Computed values

Calculations on the (111) facet of NaAg7Ga8O16 (sodium silver gallium oxide) in P1 with r2SCAN (remark: may be polar) yield a surface energy of 1.02 J/m².

Calculations on the (31-1) facet of CaGa4O7 (calcium gallium oxide) in C2/c with r2SCAN yield an adsorption energy of NH3 on a metal or metalloid ion of -1.50 eV.

With HSE06, we obtain for Li5YS4 (lithium yttrium sulfide) in P2/m a calculated band gap of 3.48 eV.

With r2SCAN+rVV10, we obtain for Dy2NiSb4 (dysprosium nickel antimonide) in P-4m2 (remark: 4f moments left out) a net moment of 0.00 μB per atom.

Calculations on α-AlBaCaF7 with r2SCAN yield a shear modulus of 30 GPa and a Young's modulus of 80 GPa.

Calculations on KCuPdS5 (potassium copper palladium sulfide) in P2_1/m with HSE06 yield a calculated band gap of 1.94 eV.

Calculations on Hf7TcO16 (hafnium technetium oxide) in Fm-3m with r2SCAN0 yield a calculated band gap of 3.10 eV.

Calculations on intermetallic Hg2InBi5(111) surface in Cm with r2SCAN+rVV10 yield a surface energy of 0.43 J/m².